[optB88-vdW] SnGeSe₄ [C2/m, #12], -1.5% equibiaxial strain in (100): minimum optical phonon frequency ω_min at the Γ point (imaginary modes negative) = 58.16 cm^-1
[optB88-vdW] KCs₄F₅ [I4, #79] (remark: doubtful): harmonic mean of the directional hole effective masses = 2.040 mₑ
[LDA] Li2ClI [I-42d], -1.5% biaxial strain in the (001) plane: V/N = 24.4 Å³/atom
[MACE-MPA-0 (machine-learned potential)] Ni₄RhFe [Amm2, #38]: compression modulus = 199 GPa
[GGA-PBEsol] Al₂GaInN₄ [Amm2, #38]: V/N = 11.9 Å³/atom
[r²SCAN] MoTiSiGe3 [C2]: crystallographic density Dx = 7.167 g/cc, mean NN distance = 2.560 Å, a = 4.841 Å, unit-cell parameter b = 8.630 Å, lattice constant c = 4.953 Å, lattice angle β of the conventional cell = 119.2 degrees
[GGA-PBEsol] Be3ZnSe4 [P-43m], +1.5% biaxial strain in the (110) plane, other dimensions held: energy relative to the unstrained structure = 4.230 meV per atom, average in-plane normal stress (+ tensile, − compressive) = 2.615 GPa
[HSEsol] Al₃Se₂S₂ [C2/m, #12]: density of states within about 0.4 eV of the Fermi energy = 0.177 states/eV per atom
[GGA-PBEsol] Mn₄Ce₄SiGe₃ [I4mm, #107]: density of states within about 0.4 eV of the Fermi energy = 2.066 states/eV per atom, G_Hill = 20.47 GPa, Young's modulus (Voigt–Reuss–Hill average) = 57.19 GPa, frequency of the highest optical mode at Γ in the computed cell = 357.2 cm^-1, mixing enthalpy with respect to P4/nmm CeMnSi and P4/nmm CeMnGe = 0.867 meV per atom, Poisson's ratio (Hill) = 0.397
[vdW-DF2] Co₂MoW [Cmmm, #65] (remark: doubtful): average vF = 3.992 10⁵ m/s
[GGA-PBEsol] NbZr₃C₄ [Cmmm, #65]: ΔEf = -0.88 eV atom⁻¹
[HSE06] TlK₂RbCl₄ [P2/m, #10]: Debye temperature derived from elastic moduli = 169.8 K
[GGA-PBEsol] Ti₂B [R3m, #160]: minimum optical phonon frequency ω_min at the Γ point (imaginary modes negative) = 71.57 cm^-1
[AM05] Y₂MgGeO₆ [R3̄, #148]: calculated smallest direct gap = 4.989 eV
[GGA-PBEsol] Pb₂CdS₃ [Immm, #71], -0.8% equibiaxial strain in (001): energy relative to the unstrained structure = 1.096 meV per atom, average in-plane normal stress (+ tensile, − compressive) = -0.933 GPa
[GGA-PBEsol] Ag₂BeSiTe₄ [I4̄, #82]: calculated band-gap energy = 0.84 eV
[optB86b-vdW] Au₃CaSr₂Si₆ [C2/m, #12], at the lattice parameters of Sr₂CaPd₃Si₆: density of states within about 0.4 eV of the Fermi energy = 0.273 states/eV per atom
[r²SCAN] Zn₄SSe₂Te [Amm2, #38] (remark: without LO-TO splitting): highest Γ-point phonon frequency = 280 cm^-1
[GGA-PBEsol] Zn₄CdS₅ [R3m, #160], shear strain of +5.4% between the [0001] and [112̄0] directions (remark: without LO-TO splitting): highest Γ-point phonon frequency = 342 cm^-1
[DD-RSH-CAM] CuCdCsSe₂ [Cmme, #67]: calculated band-gap energy = 3.49 eV
[HSE06] InAl₃S₆ [R3, #146], at the lattice parameters of Sc₃InS₆: calculated band-gap energy = 1.87 eV
[vdW-DF2] Sr₂SiS₄ [P2₁/m, #11]: V/N = 26.4 Å³/atom
[r²SCAN] TlLa₂RbSe₄ [P6̄m2, #187], at the lattice parameters of RbY₂TlSe₄: static dielectric constant ε0 = 12.8
[r²SCAN+SOC] Al₃GaZr₂ [R3̄m, #166]: V/N = 17.3 Å³/atom
[HSE06] NiCo₄ [Immm, #71] (remark: doubtful: the cell isn't fully relaxed): ΔEf = -0.17 eV atom⁻¹
[r²SCAN+rVV10] NiMnCo₂B₂ [Fmm2, #42]: calculated band-gap energy = 0.00 eV
[HSE06] Ir₄ErSr [F4̄3m, #216] (remark: doubtful: the run may have ended in a false, metastable or unconverged electronic or spin state): spin polarisation near the Fermi level = 34.99 %
[B3LYP+SOC] Ge₇S₅SeTe [R3m, #160]: calculated smallest direct gap = 0.920 eV
[GGA-PBEsol] Ga₄NAs₂Sb [I4̄2m, #121], under 1 GPa: minimum optical phonon frequency ω_min at the Γ point (imaginary modes negative) = 73.74 cm^-1
[HSE06] Ca₃SrAs₂ [Immm, #71]: calculated band-gap energy = 0.00 eV
[PBEsol+SOC] Li4HfS4 [I-42m] (remark: without LO-TO splitting): highest Γ-point phonon frequency = 447 cm^-1
[r²SCAN-L] HgZn2CdTe4 [Pm] (remark: doubtful: it includes the strain energy of another functional's geometry): mixing enthalpy with respect to Pmm2 HgZn₃Te₄ and Pmm2 HgCd₃Te₄ = 2.764 meV per atom